First-principles data

formula, symmetry, system, method, remark, a_iso(²⁷Al) [MHz], axial part b of the aluminum-27 hyperfine interaction (A∥ = A_iso + 2b) [MHz]
α-alumina, "R-3c, rhombohedral", "phosphorus at the oxygen position (PO), charge 0, spin 1/2, about C2 symmetry, nucleus: Al with 6 O at 1.86 to 1.97 Å, 4.71 Å from the atom with the most spin, mean of 2 alike", PBEsol on HSE06 geometries, the isotropic part lacks core polarization, 14.1, 1.46
wurtzite AlN, P63mc, "interstitial N, charge +1, spin 1, about Cs symmetry, nucleus: Al with 4 N at 1.84 to 1.89 Å, 1.89 Å from the atom with the most spin, mean of 2 alike", r2SCAN on HSE06 geometries, the isotropic part lacks core polarization, 22.6, 4.28